Computed values

## BiGaRh₂S₆ (P2₁/m)
DFT-HSE06 results
computed least direct gap: 1.98 eV
computed band gap with spin-orbit coupling: 1.55 eV
computed least direct gap with spin-orbit coupling: 1.79 eV

## BaBiRuO6 (P312)
DFT-HSE06 results
computed least direct gap: 2.18 eV

## Cs₃PuNb₂O₈ (P-3m1)
DFT-HSE06 results
computed least direct gap: 3.52 eV

## CsKCd₂F₆ (P4/mmm)
DFT-HSE06 results
computed least direct gap: 6.84 eV
computed band gap with spin-orbit coupling: 5.27 eV

## SrInBi (P3m1)
r2SCAN+rVV10 results
computed least direct gap: 0.61 eV
computed band gap with spin-orbit coupling: 0.00 eV

## KSrPuBr₆ (P-31c)
DFT-HSE06 results
computed least direct gap: 3.56 eV

## CdZn₂Se₃ (Cc)
DFT-HSE06 results
computed least direct gap: 2.07 eV
computed band gap with spin-orbit coupling: 1.94 eV
computed least direct gap with spin-orbit coupling: 1.94 eV

## Pb₂MnO₄ (P-42₁c)
DFT-HSE06 results
computed least direct gap: 2.69 eV
computed band gap with spin-orbit coupling: 2.42 eV

## HgCdS₂ (Pmn2₁)
GW (G0W0@r2SCAN) results
computed least direct gap: 1.27 eV
quasiparticle weight at valence top: 0.75
quasiparticle weight at conduction bottom: 0.79
computed band gap with spin-orbit coupling: 1.26 eV
computed least direct gap with spin-orbit coupling: 1.26 eV

## Rb₃CuPd₂F₉ (C2/m)
DFT-HSE06 results
computed least direct gap: 3.13 eV

## Fr2ScInF6 (Fm-3m)
DFT-HSE06 results
computed least direct gap: 5.29 eV
computed band gap with spin-orbit coupling: 5.00 eV
computed least direct gap with spin-orbit coupling: 5.26 eV

## AgTe₂S₄ (C2/m)
DFT-HSE06 results
computed least direct gap: 0.62 eV
computed band gap with spin-orbit coupling: 0.18 eV
computed least direct gap with spin-orbit coupling: 0.60 eV